[DFT-PBEsol] PtNi7Ge7Si (Cm): N(E) within ~0.4 eV of EF = 0.304 states/eV per atom
[DFT-PBEsol] GeSi2C2Sn (P3m1), +2.25% biaxial strain in the (0001) plane (remark: doubtful): N(E) within ~0.4 eV of EF = 0.099 states/eV per atom
[LAK] Co3Ni5Si8 (No. 6), uniaxial [001] strain of +1%: N(E) within ~0.4 eV of EF = 0.311 states/eV per atom
[DFT (r2SCAN)] S8TaW3 (No. 25): N(E) within ~0.4 eV of EF = 0.230 states/eV per atom
[DFT-PBEsol] Bi3Sr4 (No. 220), uniaxial [111] strain of +2.4% (remark: doubtful): N(E) within ~0.4 eV of EF = 0.545 states/eV per atom
[AM05] TaSTe (F-43m) (remark: doubtful): N(E) within ~0.4 eV of EF = 0.624 states/eV per atom
[AM05] C4MoSi2W (No. 156), P3m1 ordering, 20% unlike pairs: N(E) within ~0.4 eV of EF = 0.378 states/eV per atom
[DFT (r2SCAN)] Ag2CuSn (No. 156), at a pressure of 8 GPa: N(E) within ~0.4 eV of EF = 0.322 states/eV per atom
[DFT-PBEsol] HfZr3Si4 (Pm): N(E) within ~0.4 eV of EF = 0.289 states/eV per atom
[DFT (LDA)] HgMn2Sn (No. 47): N(E) within ~0.4 eV of EF = 0.667 states/eV per atom, maximum local spin moment = 3.804 μB
[DFT-PBEsol] GeHfS8Zr2 (No. 25): N(E) within ~0.4 eV of EF = 0.345 states/eV per atom
[MS2] AlW3 (No. 166): N(E) within ~0.4 eV of EF = 0.543 states/eV per atom
[DFT-PBE] C7Ta5W2 (No. 166), uniaxial strain ∥ [1-100]: +2%, transverse dimensions constant: N(E) within ~0.4 eV of EF = 0.373 states/eV per atom, strain energy per atom = 7.466 meV/atom, tension-positive uniaxial stress = 10.59 GPa
[DFT (LDA)] PtSTe (No. 8), Pm ordering, 50% unlike pairs: N(E) within ~0.4 eV of EF = 0.280 states/eV per atom
[DFT-PBEsol] Ni3PtSi4Ti4 (No. 6), -2.4% (001) biaxial strain (remark: doubtful: the average over energy may be far from the value at the Fermi level itself, and can even change the other way): N(E) within ~0.4 eV of EF = 0.483 states/eV per atom
[DFT-PBEsol] Al9Ta2Ti (No. 69), +0.5% (001) biaxial strain: N(E) within ~0.4 eV of EF = 0.267 states/eV per atom, strain energy per atom = 0.796 meV/atom, avg. in-plane stress (+ = tension) = 1.637 GPa
[LDA+SOC] GeSn5 (No. 8): N(E) within ~0.4 eV of EF = 0.111 states/eV per atom
[AM05] CN2Ti3 (No. 12): N(E) within ~0.4 eV of EF = 0.354 states/eV per atom
[vdW-DF-C09] HfTa2Nb4N7 (Cm), +0.5% biaxial strain in the (001) plane: N(E) within ~0.4 eV of EF = 0.367 states/eV per atom
[r2SCAN+rVV10] Ru2WVO8 (Cmmm), on the lattice of Hf2WVO8: N(E) within ~0.4 eV of EF = 0.440 states/eV per atom, near-EF spin polarization = -62.42 %, maximum local spin moment = 1.587 μB
[RPBE] ordered Hf0.5Zr0.5C (No. 166): N(E) within ~0.4 eV of EF = 0.152 states/eV per atom
[DFT (LDA)] ordered CuS0.5Se0.5 (No. 156): N(E) within ~0.4 eV of EF = 0.331 states/eV per atom
[vdW-DF] Nb3O8V (No. 65) (remark: not the ground state): N(E) within ~0.4 eV of EF = 0.460 states/eV per atom, near-EF spin polarization = 32.70 %, maximum local spin moment = 2.044 μB
[GFN1-xTB (tight binding)] Mo3ReS5Se3 (Pm), +2% uniaxial strain along [010] (remark: doubtful: it relaxed to a cell whose proportions differ from the given one's by over 8%): N(E) within ~0.4 eV of EF = 0.230 states/eV per atom, strain energy per atom = 2.619 meV/atom, tension-positive uniaxial stress = 2.246 GPa
[DFT-PBE] CoZn2O3 (Cmc21), spins ferromagnetic (remark: doubtful): N(E) within ~0.4 eV of EF = 0.171 states/eV per atom, near-EF spin polarization = -85.28 %
[DFT-PBE] O4WZr (No. 13): N(E) within ~0.4 eV of EF = 0.614 states/eV per atom
[DFT-PBEsol] HfNb2Si8Ti (No. 8): N(E) within ~0.4 eV of EF = 0.397 states/eV per atom
[DFT (LDA)] S3Se5TiW3 (No. 156): N(E) within ~0.4 eV of EF = 0.183 states/eV per atom
[MS2] Ca2CdGe (No. 69): N(E) within ~0.4 eV of EF = 0.377 states/eV per atom
[DFT-PBEsol] Mo2C (Pbcn): N(E) within ~0.4 eV of EF = 0.562 states/eV per atom
[DFT-PBE] As3Cr2Mn (No. 164): N(E) within ~0.4 eV of EF = 0.687 states/eV per atom, near-EF spin polarization = 8.09 %, maximum local spin moment = 2.516 μB
[DFT-PBE] Hf3La2O9Sr (No. 164), fixed SrLa2Ti3O9 cell: N(E) within ~0.4 eV of EF = 0.351 states/eV per atom